Simulation summary

Q: What does LDA give for Ge₂BiSbTe₅ (P1)?
A: The calculated band gap is 0.00 eV.

Task: estimate the PBEsol result for a sheet of SnPtSe4.
Answer: calculated band gap 0.80 eV

Q: What does PBEsol give for Ta₂Nb₂Mo₂C₃ (C2/m) ((001) plane strained biaxially by -3%)?
A: The calculated band gap is 0.00 eV.

Task: estimate the PBEsol result for Na3In (Fm-3m) (on the lattice of Na3Hg).
Answer: calculated band gap 0.00 eV

Task: estimate the HSEsol result for MnTe (P6₃/mmc) (remark: not the ground state).
Answer: calculated band gap 0.00 eV
In the lab, MnTe (hexagonal, P63/mmc) shows an optical gap of 1.35 eV (80 K, optical absorption).

Task: estimate the HSE06@PBE result for LiH₂AlCO₅ (Imma).
Answer: calculated band gap 7.46 eV

Q: What does HSE06@PBE give for PbZnSeTe (P3m1)?
A: The calculated band gap is 0.78 eV.

Task: estimate the B3LYP result for Al3PAs2 (Imm2) (at 6 GPa).
Answer: calculated band gap 2.84 eV